First-principles data

With r2SCAN+rVV10, we obtain for tetragonal Sr$_8$Sb$_5$Br (#82) a volume per atom of 35.0 Å³/atom.

With r2SCAN+rVV10, we obtain for BiSe2 (C2/m) a compression modulus of 32 GPa.

With HSE06 hybrid DFT, we obtain for rhombohedral NbKTe$_2$ (#160) a calculated minimum direct band gap of 1.05 eV and a calculated band gap including spin-orbit coupling of 0.88 eV.

Calculations on Zr2Au2N (R-3m) with r2SCAN meta-GGA yield a net spin moment of 0.00 μ_B/atom.

Calculations on orthorhombic C$_4$N$_4$S$_3$ (#60) with r2SCAN+rVV10 yield a G of 8 GPa and a Young's modulus of elasticity of 21 GPa.

Calculations on the (221) orthorhombic Co$_3$Si surface (#63) with r2SCAN meta-GGA yield an electron work function of 4.95 eV.

Calculations on the (111) cubic PtRuAs surface (#225) with r2SCAN+rVV10 yield an electron work function of 4.78 eV.

With HSE06 hybrid DFT, we obtain for triclinic NbGaSi$_{22}$O$_{48}$ (#1) a calculated band gap including spin-orbit coupling of 5.83 eV.

Calculations on tetragonal La$_2$O$_3$ (lanthanum oxide) (#115) with r2SCAN meta-GGA yield a G of 38 GPa and a Young's modulus of elasticity of 101 GPa.

With r2SCAN+rVV10, we obtain for Ca3CdSe3S (Pm-3m) a ΔE$_f$ of -1.93 eV atom⁻¹.

With r2SCAN+rVV10, we obtain for hexagonal Al$_2$K$_3$F$_9$ (#176) a calculated E$_{gap}$ of 7.09 eV.

With r2SCAN+D4, we obtain for trigonal Y$_4$Rh$_3$O$_6$H$_2$Se$_2$S$_2$ (#164) a D$_{calc}$ of 6.08 g/cm^3, a ΔE vs. competing phases of 102 meV/atom and a Fermi-level density of states of 0.19 per eV per atom.

Calculations on Nb6HgAl (P4/nmm) with r2SCAN meta-GGA yield a volume per atom of 18.2 Å³/atom.

Calculations on interstitial copper (Cu$_{i}$) in orthorhombic ordered Ga$_{0.25}$Al$_{0.75}$N (#31) with the study of a defect (r2SCAN, against HSE06's band edges, with one trapped carrier's self-interaction removed) yield a formation energy of the defect with the Fermi level at mid-gap, under growth conditions that favour it of 4.76 eV and a Cu_i formation energy (E$_F$ at midgap, elemental Cu reference) of 4.71 eV.

Calculations on triclinic U$_6$PtSr$_5$Ba$_{12}$O$_{36}$ (#2) with HSE06 hybrid DFT yield a ΔE$_f$ of -3.11 eV atom⁻¹.

With r2SCAN, against HSE06's band edges, we obtain for N on O's site in Cu5AuGa2Al4O12 (P2/m) a min(E$_T$ − E$_V$, E$_C$ − E$_T$) for the deepest defect level of 0.54 eV and a dopant acceptor level above the VBM of 0.54 eV.

With r2SCAN meta-GGA, we obtain for tetragonal AlZnMgLiS$_4$ (#82) a volume per atom of 20.4 Å³/atom.

With HSE06 hybrid DFT, we obtain for ternary skutterudite Rh2Ge3Se3 (R-3) a calculated minimum direct band gap of 1.02 eV.

With r2SCAN meta-GGA, we obtain for the (312) cubic CuNb$_6$Te surface (#200) a surface formation energy of 1.91 J/m^2.

Calculations on orthorhombic GeAs (germanium arsenide) (#36) with r2SCAN meta-GGA yield a volume per atom of 26.2 Å³/atom.

With HSE06 hybrid DFT, we obtain for BiGaO4 (Cmmm) a calculated E$_{gap}$ of 0.85 eV.

With r2SCAN meta-GGA, we obtain for cubic Pt$_9$Rh$_3$Y$_4$ (#223) a D$_{calc}$ of 14.84 g/cm^3, a ΔE vs. competing phases of 22 meV/atom, an energy of cohesion of 6.17 eV atom⁻¹ and a Fermi-level density of states of 0.94 per eV per atom.

With r2SCAN+rVV10, we obtain for triclinic Sn$_6$InCd$_6$Ag$_{14}$GdTe$_{14}$Se$_{14}$ (#1) a G of 11 GPa and a Young's modulus of elasticity of 30 GPa.

Calculations on cubic Ir$_3$Y (#221) with r2SCAN meta-GGA yield a volume per atom of 16.4 Å³/atom.

Calculations on the (100) facet of rhodium(III) oxide(II) with r2SCAN meta-GGA yield a surface formation energy of 1.57 J/m^2.

With r2SCAN meta-GGA, we obtain for monoclinic Si$_3$O$_3$N$_2$ (#9) a ΔE$_f$ of -2.26 eV atom⁻¹.

With r2SCAN+U, we obtain for HgCrO4 (Cmcm) a volume per atom of 15.0 Å³/atom.

Calculations on tetragonal Pd$_2$Co$_2$Ta$_3$ (#139) (spin polarisation off) with r2SCAN meta-GGA yield a calculated E$_{gap}$ of 0.00 eV.

Calculations on In2IrO6 (P42/mnm) with r2SCAN meta-GGA yield a maximum local magnetic moment of 0.38 Bohr magnetons, a J$_s$ of 0.00 T and a ferromagnetic stabilization energy relative to the lowest competing magnetic order of -18 meV per magnetic atom.

With r2SCAN meta-GGA, we obtain for Hf2V2WO12 (Pbcn) a volume per atom of 17.4 Å³/atom.

With r2SCAN meta-GGA, we obtain for cubic Pd$_6$YCaB (#216) a net spin moment of 0.00 μ_B/atom.

With r2SCAN meta-GGA, we obtain for rhombohedral In$_4$Ag$_3$O$_8$ (#166) a ΔE$_f$ of -1.19 eV atom⁻¹.